Simulation summary

According to hybrid DFT (HSE06), BiAsF10 (P4/m) (remark: doubtful: it includes the strain energy of another functional's geometry) has a ΔE_mix vs. I4/m BiF5 and I4/m AsF5 of 36.61 meV atom⁻¹.